DFT results

According to AM05, the (11-20) surface of InBi [P-6m2] (15.4 Å film) has an E_vac − E_F of 3.58 eV.

According to DFT-r2SCAN, a thin (100)-oriented layer of Y4Al2O (film thickness ~11 Å, plane indexed on the ordered lattice, In replacing the outermost Y atoms) has an E_vac − E_F of 3.51 eV.

At the DFT-r2SCAN level, the (110) surface of Fe2Co [I4/mmm] (7.9 Å film) shows an E_vac − E_F of 4.89 eV.

According to rVV10, a free-standing 2D crystal of TaNi2Te3 [P21/m, No. 11] (2-layer) has an E_vac − E_F of 4.65 eV.

At the DFT-r2SCAN level, HfZrZn4(100) surface [Immm, No. 71] (4.3 Å thin film) shows an E_vac − E_F of 4.27 eV.

According to BEEF-vdW, a (001) film of MnAl2Ge (about 8 Å thick (on the ordered crystal's own axes), with In for the outermost Al) has an E_vac − E_F of 4.43 eV.

At the DFT-HSE06 level, Ta3W2Mo2(010) surface [P-1, No. 2] (6.0 Å thin film) (remark: doubtful: a label or description may not fit the structure that was computed) shows an E_vac − E_F of 4.40 eV.

At the DFT-PBEsol level, MgSc3Fe2(110) surface [P4/mmm, No. 123] (4.4 Å thin film) shows an E_vac − E_F of 2.82 eV.

According to DFT-PBEsol, the (100) surface of Ag2Zn3Ga2 [C2/m] (8.6 Å film) has an E_vac − E_F of 4.43 eV.

At the DFT-HSE06 level, a (110) film of Pd2InAl (about 9 Å thick) shows an E_vac − E_F of 4.61 eV.

According to DFT-PBEsol, Sc2RuCo(110) surface [Fm-3m, No. 225] (11.0 Å thin film) has an E_vac − E_F of 4.04 eV.

At the DFT-PBEsol level, Mg5Zn(11-20) surface [P-6m2, No. 187] (6.3 Å thin film) shows an E_vac − E_F of 3.36 eV.

At the DFT-PBEsol level, Si4C3Sn(11-20) surface [R3m, No. 160] (8.3 Å thin film) shows an E_vac − E_F of 4.83 eV.

According to HSEsol+SOC, a (100) film of HfGeTe (about 10 Å thick, with Sn for the outermost Ge) (remark: doubtful) has an E_vac − E_F of 4.39 eV.

According to DFT-PBEsol, the Ta_Zr defect in a sheet of HfZrSnSe6 (1-in-4 replacement) has an E_vac − E_F of 5.53 eV.

According to mBEEF, the (100) surface of Y3Pd [Pnma] (3.5 Å film) has an E_vac − E_F of 2.71 eV.

According to DFT-HSE06, TiTa2Si2(100) surface [P4/mbm, No. 127] (13.2 Å thin film) has an E_vac − E_F of 4.25 eV.

At the MS1 level, MgYSc4(110) surface [P4/mmm, No. 123] (9.4 Å thin film) shows an E_vac − E_F of 2.91 eV.

According to DFT-PBEsol, TiMo4(10-11) surface [R-3m, No. 166] (11.0 Å thin film) has an E_vac − E_F of 3.71 eV.

According to DFT-HSE06, MnAgAl2(110) surface [P4/mmm, No. 123] (9.8 Å thin film) has an E_vac − E_F of 4.55 eV.

According to DFT (LDA), Ag4Cu(100) surface [Cmcm, No. 63] (7.9 Å thin film) has an E_vac − E_F of 4.40 eV.

At the HSEsol level, the (11-20) surface of Au3Ag2In4 [P3m1] (9.0 Å film) shows an E_vac − E_F of 4.41 eV.

According to DFT-PBEsol, MnFePdNi(11-20) surface [P3m1, No. 156] (3.8 Å thin film) has an E_vac − E_F of 4.38 eV.

At the TM level, TaV2Ru(110) surface [F-43m, No. 216] (4.3 Å thin film) shows an E_vac − E_F of 4.55 eV.

At the r2SCAN+SOC level, CaIrB(100) surface [C2/m, No. 12] (10.4 Å thin film) shows an E_vac − E_F of 4.13 eV.

According to DFT-PBEsol, Y3Pt(001) surface [Pnma, No. 62] (6.4 Å thin film) has an E_vac − E_F of 3.37 eV.

At the DFT-r2SCAN level, Zr4NiGe(100) surface [I422, No. 97] (13.0 Å thin film) shows an E_vac − E_F of 2.96 eV.

According to HSEsol, CoPtNi2(110) surface [P4mm, No. 99] (7.4 Å thin film) has an E_vac − E_F of 4.85 eV.

At the DFT-r2SCAN level, YNbSi(100) surface [I4/mmm, No. 139] (7.9 Å thin film) shows an E_vac − E_F of 3.52 eV.

According to DFT-r2SCAN, CoNi3(11-20) surface [R-3m, No. 166] (4.9 Å thin film) has an E_vac − E_F of 4.35 eV.

According to mBEEF, a neutral Mo vacancy (next to 2 S, 2 Se and 2 Te) in a sheet of Mo2SSe2Te (36-atom cell) (remark: doubtful) has an E_vac − E_F of 4.90 eV.

At the DFT-r2SCAN level, SnGeTe3(010) surface [Ima2, No. 46] (6.3 Å thin film) shows an E_vac − E_F of 4.98 eV.